Calculated properties

aqueous-phase reaction of OH⁻ with GeH2(OH)-GeH3 (Ge cluster model) that breaks the Ge-Ge bond, extra explicit waters: 3, etchant: 1 M, mechanism: associative
functional: r2SCAN-D4/SMD//B3LYP-D4
remark: this method missed its lab check; the change with temperature is unreliable; ωB97M-V's barriers for Ge and SiGe are far above those from measured etch rates
log₁₀(k_TST/s⁻¹) per bond (80 °C, [etchant] = 1 M): 1.1

In-Ga-Zn oxide (amorphous, 3:2:1 metal atomic ratio), O atom (bonded to 1 In, 2 Ga and 1 Zn; 3.68 Å from the defect) at an O vacancy holding one H (charge +1; as H on metal; the missing O was bonded to 2 In and 1 Zn; nearest metals In at 1.9 Å, Zn at 2.3 Å, In at 2.6 Å, Ga at 2.9 Å and Ga at 3.3 Å)
functional: LAK on r2SCAN geometries
remark: such values missed their lab check; a learned potential made the glass; includes a lasting rearrangement of the glass
C_Q (e²qQ/h) of ¹⁷O: 3.12 MHz

CoCp2 adsorbed on bare TiN(100), associative (non-dissociative) adsorption at 0.86 nm⁻²
functional: rev-vdW-DF2
remark: the same calculation in r2SCAN+rVV10 missed its lab check
adsorption energy, negative when adsorption is favourable: -0.78 eV

isolated Cu adatom on Cu(100) with in-surface W at a concentration of 1/4 ML
functional: transition-state theory on RPBE with PBEsol's prefactor
remark: not checked against measurements; the search for paths was incomplete; a lower route may have been missed; a lower site may have been missed; the added element's arrangement is assumed; the prefactor is assumed, and may be tenfold off
surface exchange rate per path for the adatom at 25 °C: 1.8e+11 s⁻¹